{"formula": "non-crystalline InGaZnO4 formed by cooling at 270 kelvin per picosecond", "case": "O atom (bonded to 2 In and 2 Zn; 2.47 Å from the defect) at interstitial H (charge -1; as H on metal; nearest metals Ga at 1.6 Å, Zn at 2.3 Å, Zn at 2.5 Å, In at 3.1 Å and Ga at 3.1 Å)", "xc": "DFT-r2SCAN", "remark": "not checked against measurements; a learned potential made the glass; usually not the lowest form at this charge; without the cell's charged background, about 0.2 eV higher per unit of positive charge; with the core hole its sign may differ", "O 1s BE shift (initial state only) vs. mean O BE of the defect-free film [eV]": -0.14, "initial-state O 1s core-level binding energy shift relative to the same atom in the defect-free structure [eV]": -0.07}